DFT results

At the HSE06 level, interstitial H in alpha-beryllium oxide (energetically preferred configuration in each charge state) (remark: not checked against measurements) shows a thermodynamic transition level ε(+1/-1) relative to the valence band maximum at a hydrostatic volumetric strain of -1.5% of 5.530 eV, a thermodynamic transition level ε(+1/-1) relative to the valence band maximum at a hydrostatic volumetric strain of +1.5% of 5.486 eV, a defect level E(+1/-1) − Ev, (001) biaxial strain of -2% of 5.522 eV, a defect level E(+1/-1) − Ev, (001) biaxial strain of +2% of 5.364 eV, a defect level E(+1/-1) − Ev, uniaxially stressed along [100] to -1% strain of 5.517 eV and a defect level E(+1/-1) − Ev, uniaxially stressed along [100] to +1% strain of 5.480 eV.